Computed values

formula, symmetry, case, theory, remark, result
Ge5SiP6, -, 2D sheet, PBE, -, hole effective mass mh* harmonically averaged over directions 0.385 mₑ
B4 MgSe, -, shear strain of +5.4% between the [0001] and [11-20] directions, GLLB-SC, -, hole effective mass mh* harmonically averaged over directions 0.674 mₑ
beta-Zr2N2S, -, -, PBE+SOC, -, hole effective mass mh* harmonically averaged over directions 0.463 mₑ
tetragonal CrO, No. 131, ε_biax = -1.6% in the (001) plane, r2SCAN, doubtful, hole effective mass mh* harmonically averaged over directions 3.420 mₑ
trigonal In3GaSe3S, No. 156, ε_biax = -1% in the (0001) plane, GLLB-SC, -, hole effective mass mh* harmonically averaged over directions 0.273 mₑ
rhombohedral SnSi6Ge7, No. 146, ε_biax = -1.6% in the (0001) plane, PBEsol, -, "hole effective mass mh* harmonically averaged over directions 0.142 mₑ; average in-plane normal stress (+ tensile, − compressive) -3.091 GPa"
orthorhombic KScHf2O6, No. 25, at the lattice parameters of KScTi2O6, PBE+U, doubtful, hole effective mass mh* harmonically averaged over directions 2.056 mₑ
orthorhombic BaSrHf2O6, No. 44, -, MS2, doubtful, hole effective mass mh* harmonically averaged over directions 1.969 mₑ
monoclinic BiSbS3, No. 8, at the lattice parameters of BiSbSe3, PBE+D3(BJ), doubtful, hole effective mass mh* harmonically averaged over directions 0.665 mₑ
BaAl2SnO6, I-42m, -, revTPSS, -, hole effective mass mh* harmonically averaged over directions 0.983 mₑ
WMo3S8, Pmm2, "+1.5% biaxial strain in the (010) plane, other dimensions held", r2SCAN+D3(BJ), -, "hole effective mass mh* harmonically averaged over directions 0.671 mₑ; E(ε) − E(0) 6.998 meV atom⁻¹; average in-plane normal stress (+ tensile, − compressive) 4.269 GPa"
cubic TiSiO4, No. 216, pressure: 1.5 GPa, PBE, doubtful, hole effective mass mh* harmonically averaged over directions 1.656 mₑ
clinoenstatite (MgSiO3), -, ε_biax = -0.8% in the (010) plane, PBEsol, -, "hole effective mass mh* harmonically averaged over directions 5.822 mₑ; E(ε) − E(0) 0.979 meV atom⁻¹; average in-plane normal stress (+ tensile, − compressive) -1.951 GPa"
rhombohedral Bi3InSe3Te3, No. 160, -, PBE+D3(BJ), doubtful: the gap is so narrow that the bands may be inverted, hole effective mass mh* harmonically averaged over directions 0.271 mₑ
tetragonal ordered CdSe0.8Te0.2, No. 119, -, PBEsol+D3(BJ), -, hole effective mass mh* harmonically averaged over directions 0.137 mₑ
Mg8S4Se3Te, P3m1, -, LDA, -, hole effective mass mh* harmonically averaged over directions 0.434 mₑ